First-principles data

formula  symmetry  case  method  result  lab value
trigonal LuCuCd<sub>2</sub>Se<sub>4</sub>  P3m1  -  HSE06  computed minimum direct band gap 1.64 eV  -
Sn2SeS  Pmn21  -  HSE06+D3  net magnetization 0.0 Bohr magnetons per atom  -
rhombohedral silver hydrosulfide  R3m  -  r2SCAN+rVV10  density ρ 4.74 g/cc; energy relative to competing phases 38 meV atom⁻¹; E<sub>coh</sub> per atom 2.96 eV atom⁻¹  -
monoclinic silver tetrachloroaurate  C2/c  -  optB86b-vdW  density ρ 5.11 g/cc; energy relative to competing phases -43 meV atom⁻¹  -
CuZn3RhO5  P3m1  temperature: 300  Boltzmann equation in PET-MAD, on a structure that the potential relaxed and DFT didn't  average κ<sub>L</sub> at 300 K (MLIP, BTE) 21.92 W m⁻¹ K⁻¹; κ<sub>L</sub> along the highest-κ<sub>L</sub> direction (BTE, MLIP, 300 K) 27.82 W m⁻¹ K⁻¹; lattice contribution to the thermal conductivity at 300 K, minimized over direction (Boltzmann equation, ML interatomic potential) 10.14 W m⁻¹ K⁻¹; anisotropy factor κ<sub>lat</sub>(max)/κ<sub>lat</sub>(min) at T = 300 K from the BTE with MLIP force constants 2.74; average isotopically pure lattice thermal conductivity at 300 K (BTE, machine-learning potential) 23.23 W m⁻¹ K⁻¹; mean frequency-normalised phonon linewidth at 300 K from MLIP-based Boltzmann transport 0.7 %  -
monoclinic LaCBr  C2/m  -  r2SCAN+rVV10  enthalpy of formation -1.3 eV atom⁻¹  -
tetragonal zirconium silicon telluride  P4/nmm  -  phonons alone in r2SCAN, at 300 K  electron MFP at 300 K from r²SCAN 15.0 nm  -
hexagonal YbZnSi  P6<sub>3</sub>/mmc  -  r2SCAN  computed band gap E<sub>g</sub> 0.0 eV  -
rhombohedral Cs<sub>3</sub>Au<sub>3</sub>Sb<sub>2</sub>  R-3m  -  r2SCAN+rVV10  min. optical phonon freq. (Γ point) 21 cm-1; max. Gamma-point phonon frequency (incl. LO/TO splitting) 191 cm-1  -
tetragonal SrIrSi  P4/nmm  -  r2SCAN  volume 25 Å^3/atom  -
r-BS  R-3m  -  HSE06  computed band gap E<sub>g</sub> 3.0 eV  optical gap = 3.1 eV (rhombohedral (r-BS), powder, absorption onset at 400 nm, p-type, UV-vis absorption)
AuBaLiSb2  P4/nmm, No. 129  pair: Au Li  a learned potential, in random cells that it relaxed and DFT didn't  energy of atomic ordering from a machine-learning force field (MLFF) -33 meV atom⁻¹  -
YCCl  P21/c  -  r2SCAN+rVV10, from the optical spectrum  plasma frequency ω<sub>p</sub> of the free electrons 2.51 eV  -
monoclinic Y<sub>5</sub>Os<sub>4</sub>Si<sub>14</sub>  P2<sub>1</sub>/c  -  r2SCAN  volume 18 Å^3/atom  -
Tl2HgSiTe4  I-42m  -  r2SCAN  electronic contribution to the dielectric constant 12.12  -
rhombohedral KIrCdH<sub>6</sub>  R3m  -  HSE06  computed minimum direct band gap 4.65 eV  -